Simulation summary

At the vdW-DF-C09 level, the (001) surface plane of tetragonal Ir2Ni (I4/mmm) (film 10.8 angstroms in thickness) shows a density of states within about 0.2 eV of the Fermi energy of 1.629 states/eV per atom.
At the BLYP level, hexagonal Mg2PdAl (P63/mmc) shows a density of states within about 0.2 eV of the Fermi energy of 0.323 states/eV per atom.
According to HSE06+D3(BJ), a nanosheet of monoclinic ZrTiSe2Te2 (P2/m) (3 monolayers) has a density of states within about 0.2 eV of the Fermi energy of 0.119 states/eV per atom.
At the hybrid DFT (HSE06) level, the (10-10) surface plane of hexagonal Sc2AuAl3 (P63/mmc) (film 9.3 angstroms in thickness) shows a density of states within about 0.2 eV of the Fermi energy of 0.618 states/eV per atom.
At the DFT (PBEsol) level, tetragonal Mo3Ge2Si4 (I4/mmm) shows a density of states within about 0.2 eV of the Fermi energy of 0.118 states/eV per atom.
According to DFT (r2SCAN), the (100) surface plane of orthorhombic ZrRh2 (Pnma) (film 8.3 angstroms in thickness) has a density of states within about 0.2 eV of the Fermi energy of 0.745 states/eV per atom.
At the DFT (PBEsol) level, the (110) surface plane of tetragonal Rh2NiAl3 (P4/mmm) (film 8.4 angstroms in thickness) shows a density of states within about 0.2 eV of the Fermi energy of 0.427 states/eV per atom.
At the HISS+SOC level, the (100) surface of Y2Sb (P4/nmm) (11.0 Å film) shows a density of states within about 0.2 eV of the Fermi energy of 0.801 states/eV per atom.
According to r2SCAN+rVV10, the (110) surface plane of tetragonal Sr4Mg3Ag (P4/mmm) (film 11.4 angstroms in thickness) (remark: doubtful) has a density of states within about 0.2 eV of the Fermi energy of 0.955 states/eV per atom.
According to hybrid DFT (HSE06), the (100) surface plane of tetragonal Pd4Au4Ag (I4/mmm) (film 4.2 angstroms in thickness) (remark: doubtful) has a density of states within about 0.2 eV of the Fermi energy of 0.406 states/eV per atom.
At the DFT (r2SCAN) level, the (10-10) surface plane of trigonal SrAu2AgZn2 (P-3m1) (film 15.4 angstroms in thickness) shows a density of states within about 0.2 eV of the Fermi energy of 0.350 states/eV per atom.
At the r2SCAN+SOC level, the (110) surface plane of cubic RhInBi (F-43m) (film 16.0 angstroms in thickness) shows a density of states within about 0.2 eV of the Fermi energy of 0.474 states/eV per atom.
According to DFT (PBEsol), the (10-10) surface plane of hexagonal NbIrIn (P-62m) (film 20.0 angstroms in thickness) has a density of states within about 0.2 eV of the Fermi energy of 0.547 states/eV per atom.
According to HSE12s, the (110) surface plane of tetragonal HfPd2Ag (P4/mmm) (film 4.8 angstroms in thickness) has a density of states within about 0.2 eV of the Fermi energy of 0.368 states/eV per atom.
According to DFT (PBEsol), the (110) surface plane of tetragonal CrRh (P4/mmm) (film 7.4 angstroms in thickness) (remark: doubtful) has a density of states within about 0.2 eV of the Fermi energy of 1.476 states/eV per atom, a spin polarization near EF of 2.73 % and a max. atomic spin moment ms of 2.460 μ_B.
According to DFT (PBEsol), NdRu2P2 (I4/mmm) (remark: not the ground state) has a density of states within about 0.2 eV of the Fermi energy of 2.146 states/eV per atom, a spin polarization near EF of 80.63 % and a max. atomic spin moment ms of 3.040 μ_B.
According to MVS, a film with its surfaces parallel to the (100) planes of SrMgAg5 (around 7 Å in thickness) (remark: doubtful) has a density of states within about 0.2 eV of the Fermi energy of 0.361 states/eV per atom.
According to DFT (r2SCAN), hexagonal Sr3AuIn3Ge2 (P-62m) has a density of states within about 0.2 eV of the Fermi energy of 0.218 states/eV per atom.
According to DFT (PBEsol), the (110) surface plane of cubic MnRuNiGa (F-43m) (film 6.2 angstroms in thickness) has a density of states within about 0.2 eV of the Fermi energy of 1.003 states/eV per atom, a spin polarization near EF of 21.19 % and a max. atomic spin moment ms of 3.438 μ_B.
At the hybrid DFT (HSE06) level, the (001) surface plane of tetragonal SrLa4Se5 (I4/mmm) (film 15.1 angstroms in thickness) shows a density of states within about 0.2 eV of the Fermi energy of 0.333 states/eV per atom.
According to hybrid DFT (HSE06), a film with its surfaces parallel to the (010) planes of CrIrNi (~8 Å thick, indexed on the ordered crystal's axes, outermost Cr replaced by W) has a density of states within about 0.2 eV of the Fermi energy of 0.481 states/eV per atom.
At the DFT (r2SCAN) level, a (110) film of IrRhZnSn (about 9 Å thick, with Pt for the outermost Ir) shows a density of states within about 0.2 eV of the Fermi energy of 0.294 states/eV per atom.
According to DFT (PBEsol), the (10-10) surface of HfAu2Al (P63/mmc) (3.8 Å film) has a density of states within about 0.2 eV of the Fermi energy of 1.089 states/eV per atom.
At the r2SCAN+D3(BJ) level, the (100) surface of SrNbIr (P4/nmm) (11.3 Å film) shows a density of states within about 0.2 eV of the Fermi energy of 1.008 states/eV per atom.